Simulation summary

* Ni<sub>3</sub>CoZr<sub>2</sub>Ge<sub>3</sub> in Amm2, +2% biaxial strain parallel to (001): OFR2 DOS within ~0.2 eV of E<sub>F</sub> 0.727 states/eV per atom
* B<sub>3</sub>Al<sub>5</sub>As<sub>3</sub>Sb<sub>5</sub> in R3m: r2SCAN cell volume per atom 23 Å3/atom
* ZnPd<sub>3</sub>Sr<sub>2</sub>Ge<sub>4</sub> in P-4m2, uniaxial strain ∥ [001]: +0.5%: HSE06 cell volume per atom 20 Å3/atom
* triclinic Zn4Cd6SeSTe8 in P1, No. 1, (001) in-plane biaxial strain of -1%: sX-LDA calculated E<sub>g</sub> 1.3 eV
* Ca<sub>2</sub>Cs<sub>2</sub>PAs in P4mm: B1WC calculated E<sub>g</sub> 2.5 eV
* Sn<sub>2</sub>MoS<sub>5</sub>Se in P3m1: PBEsol+DMFT largest long-lived d-shell local moment in the paramagnetic state 0.373 μ_B, max. d-shell μ<sub>inst</sub> 1.917 μ_B, mass enhancement factor 1.336
* Sn<sub>2</sub>CdMgCs<sub>4</sub> in Cm: PET-OMAD-S (machine-learned potential) ΔE<sub>f</sub> -0.2 eV atom⁻¹
* Pd<sub>4</sub>HfScSi<sub>2</sub> in Amm2: LDA DOS within ~0.2 eV of E<sub>F</sub> 0.456 states/eV per atom